Calculated properties

[r²SCAN+rVV10] BiMnSe3 in #12: magnetization M = 0.00 μ_B/atom
[WC] CuMnSb in #119, under biaxial strain of +2% in the (001) plane: magnetization M = 0.00 μ_B/atom
[DFT-LDA] PbMnCl6 in #51, in the PbTiCl6 lattice: magnetization M = 0.48 μ_B/atom
[DFT (PBEsol)] WCoGe in #189: magnetization M = 0.28 μ_B/atom
[r2SCAN meta-GGA] MoFeNi2 in #123: magnetization M = 1.06 μ_B/atom
[DFT (PBEsol)] PtFe2 in #164: magnetization M = 1.97 μ_B/atom
[rSCAN] Fe3NiB2 in #63: magnetization M = 1.20 μ_B/atom
[SCAN] FeNbO2Se2 in #65 (remark: not the ground state): magnetization M = 0.73 μ_B/atom
[LDA+U] K2NiF4 in #139, applied [100]–[001] shear of +1.12%: magnetization M = 0.00 μ_B/atom
[PW91] Fe6PtCo in #123: magnetization M = 2.24 μ_B/atom
[DFT (PBE)] SrRuO3 in Pnma, +1.5% shear strain between [010] and [001]: magnetization M = 0.39 μ_B/atom [lab value: unstrained SrRuO3 (orthorhombic perovskite, Pnma): saturation moment per atom = 0.28 μB]
[r²SCAN+rVV10] MgMnS2 in #115: magnetization M = 0.00 μ_B/atom
[SCAN] Heusler MnNi2Ge in #225, pressure: 7.5 GPa: magnetization M = 1.06 μ_B/atom
[r²SCAN+rVV10] Na4RuIrO6 in #5, pressure: 6 GPa: magnetization M = 0.25 μ_B/atom
[revPBE] FePt2Ni in #123: magnetization M = 1.20 μ_B/atom
[RPBE] MoFeIn in #107: magnetization M = 0.52 μ_B/atom
[r2SCAN meta-GGA] Cr3MnSe4 in #10, +2.4% uniaxial deformation along [100]: magnetization M = 0.10 μ_B/atom
[DFT (PBEsol)] MnCoNiSi in #216: magnetization M = 1.15 μ_B/atom
[DFT (PBE)] Fe2Co3Pd3 in #99: magnetization M = 1.48 μ_B/atom
[PW91] Sc2MnS4 in #227: magnetization M = 0.71 μ_B/atom
[DFT (PBE)] CoFe in #187 (remark: not the ground state): magnetization M = 2.04 μ_B/atom [lab value: CoFe (CsCl type (B2), Pm-3m): saturation moment per atom = 2.35 μB (atomically ordered)]
[DFT (PBE)] TaVCo in #38: magnetization M = 0.00 μ_B/atom
[DFT-LDA] Ba2MgOsO6 in Fm-3m, at 3 GPa: magnetization M = 0.00 μ_B/atom
[vdW-DF2] MnFeNiO4 in #74, +1.6% uniaxial deformation along [100]: magnetization M = 0.14 μ_B/atom